DFT results

r²SCAN predicts that Sc2GeO5 in C2/c (+2% uniaxial strain along [010], other dimensions held) has an effective mass of electrons of 0.91 m₀.

rev-vdW-DF2 gives Cu4AlInS6 in Cm (+2% uniaxial strain along [001]) a density of states within about 0.4 eV of the Fermi energy of 0.531 states/eV per atom.

r²SCAN gives keatite (SiO₂) in P4₃2₁2 (applied [001]–[110] shear of +3.6%) (remark: doubtful) a hole conductivity effective mass (directional harmonic mean) of 3.371 m₀.

r²SCAN gives MgBaAsF in P4/nmm an atomic volume of 23.1 Å³ per atom.

HSE06 predicts that Cd₂OTe in I-42d (under biaxial strain of +1.5% in the (100) plane) has a theoretical minimum direct band gap of 0.596 eV.

vdW-DF3-opt1 predicts that Hf₄BN₃ in Pm-3m has a density of states within about 0.2 eV of the Fermi energy of 0.281 states/eV per atom, an arithmetic mean of the Voigt and Reuss shear moduli of 177.0 GPa, a Young's modulus (Voigt–Reuss–Hill average) of 432.1 GPa, an elastic stiffness coefficient c11 of 559.7 GPa, an elastic stiffness coefficient c12 of 107.0 GPa and an elastic stiffness coefficient c44 of 150.0 GPa.

TM predicts that MnN in I4/mmm (+2% biaxial strain in the (001) plane) has a net spin moment of 0.00 μB/atom.

LDA predicts that Na₄SO₅ in I4 has a theoretical band gap of 1.72 eV.